Computed values

| Crystal | Space group | Functional | Remark | Enthalpy of mixing ΔH_mix from the P-4c2 end members Ru2Si3 and Ni2Si3 [meV atom⁻¹] |
|---|---|---|---|---|
| NiRu7Si12 | #21 | MACE-MPA-0 (machine-learned potential) | doubtful: the cell and its end members may not have kept one structure | -3.854 |